PET-OMAD-S (machine-learned potential) run on Ga2AlAs3 in Imm2 finished: formation energy per atom = -0.35 eV/atom
HSE06@PBE run on Al3PAsSb in Cm, (010) surface, 6.1 Å film finished: E_vac − E_VBM = 5.66 eV
HSE03 run on β-Y2Si2O7 in C2/m, (1 1 0) face, 16.1 Å thick finished: theoretical E_g = 5.61 eV
PET-MAD-S 1.6 (machine-learned potential) run on B2NP in R3m finished: elastic stiffness coefficient c44 = 176.6 GPa, VRH Poisson's ratio = 0.209, hardness (Vickers, empirical estimate) = 24.46 GPa, polycrystalline longitudinal elastic wave velocity v_l = 11.86 km s⁻¹, transverse sound velocity v_t of the polycrystalline aggregate = 7.194 km s⁻¹, θ_D^el = 1145 K